{"formula": "Y₄PtGa₁₂", "sg": "Im3̄m", "xc": "r²SCAN", "density [g cm⁻³]": 7.31, "formation energy with respect to competing phases [meV per atom]": 0, "E_coh [eV/atom]": 3.98, "DOS at the Fermi level [per eV per atom]": 0.19}
{"formula": "Zr₈Re", "sg": "R3̄", "case": "spin-orbit: if heavy", "xc": "Eliashberg theory (on r2SCAN's linear response, with PBEsol's spin-orbit correction)", "Tc (isotropic Migdal–Eliashberg) [K]": 11.4, "anisotropic Migdal–Eliashberg critical temperature Tc (r²SCAN, SOC-corrected where applicable) [K]": 11.0, "λ": 1.51, "r2SCAN logarithmically averaged phonon energy ħω_log, with the spin-orbit coupling correction if any [meV]": 8.6, "γ (r2SCAN, with SOC correction if any) [mJ/(mol K²)]": 64.19, "clean-limit λL (r2SCAN, SOC-corrected where applicable) [nm]": 101}
{"formula": "ScAl(BO₃)₂", "sg": "R3̄", "xc": "r²SCAN", "volume per atom [Å^3/atom]": 9}
{"formula": "In₄Al", "sg": "I4/m", "xc": "r2SCAN+rVV10, from the Fermi surface", "average plasma frequency [eV]": 9.97}
{"formula": "Cs₂PdTe₂", "sg": "Pbam", "xc": "r2SCAN+rVV10", "density [g cm⁻³]": 4.84, "E_coh [eV/atom]": 3.04}
{"formula": "Ba(IO3)2", "sg": "P21/c", "xc": "r2SCAN+rVV10", "computed bandgap [eV]": 3.8}
{"formula": "PbSnS₂", "sg": "P2₁/c", "case": "temperature: 300", "xc": "derived from AMSET without the carriers' screening of phonons (r2SCAN's bands fitted to HSE06's, with spin-orbit coupling), and from the phonons' Boltzmann equation (r2SCAN+rVV10)", "peak n-type ZT at 600 K with the lattice thermal conductivity scaled from 300 K": 0.67}
{"formula": "Y₆Al₂C", "sg": "Fm3̄m", "case": "spin-orbit: if heavy", "xc": "anisotropic Eliashberg theory in r2SCAN", "anisotropic Migdal–Eliashberg critical temperature Tc (r²SCAN, SOC-corrected where applicable) [K]": 0.6}